First-principles data

Sc$_{2}$Te$_{2}$Se (R$\bar{3}$m, rhombohedral) by r²SCAN+rVV10 => calculated density 5.13 g/cm³, decomposition energy (negative if stable) 72 meV atom⁻¹, cohesive energy per atom 4.78 eV/atom
Mg8NiIn2 (Immm) by DFT-r2SCAN => calculated density 3.47 g/cm³, decomposition energy (negative if stable) 24 meV atom⁻¹, cohesive energy per atom 2.19 eV/atom, DOS at E$_{F}$ 0.37 per eV per atom
Fe3Cu2ZnAl4 (Pmmm) by DFT-r2SCAN => calculated density 6.29 g/cm³, decomposition energy (negative if stable) 40 meV atom⁻¹, cohesive energy per atom 3.95 eV/atom, DOS at E$_{F}$ 0.40 per eV per atom
YPtCrO5 (P-1) by r²SCAN+U => calculated density 7.94 g/cm³, decomposition energy (negative if stable) 107 meV atom⁻¹